{"compound": "tetragonal NiRhP", "space_group": "P4/nmm, tetragonal", "system": "relaxed using the r2SCAN functional", "method": "GGA-PBEsol", "mean Fermi velocity vF [×10⁵ m/s]": 6.31}
{"compound": "cubic Y3PbC", "space_group": "Pm-3m, cubic", "system": "relaxed using the r2SCAN functional", "method": "GGA-PBEsol", "mean Fermi velocity vF [×10⁵ m/s]": 4.43}